We ran PET-MAD-S 1.6 (machine-learned potential) on MgInAlO$_{4}$ [Imma] (remark: without LO-TO splitting) and found that its maximum zone-center phonon frequency (no LO-TO splitting) is 669 cm^-1.